- cobalt distannide in I4/mcm, tetragonal, Sb_Sn center, 1 in 16: DFT-LDA (remark: doubtful: it includes the strain energy of another functional's geometry) substitution energy E_sub 0.21 eV
- AlScGe in P4/nmm, tetragonal: PET-MAD-S 1.6 (machine-learned potential) (remark: without LO-TO splitting) highest phonon wavenumber at q = 0 (without LO–TO splitting) 306 cm⁻¹
- RaMg2S3 in Immm: PET-MAD-S 1.6 (machine-learned potential) lowest zone-centre optic mode frequency (negative when imaginary) 65.17 cm⁻¹
- Pd2Pt8Rh in C2/m, monoclinic, (100) surface plane, 20.3 Å film: hybrid DFT (HSE06) workfunction 5.05 eV